Simulation summary

compound; system; functional; entropy with respect to the infinitely separated reactants (298 K, 1 bar) [J/(mol K)]; Σq_Hirshfeld (atoms of reactant 1) [e]; Nα − Nβ on the first reactant fragment
intermediate of the gas-phase oxidative addition Rh(MeCp) + GeH4 → RhH(GeH3)(MeCp); triplet, with both the old and the new bonds; ωB97X-D3(BJ); -133.8; 0.11; 1.86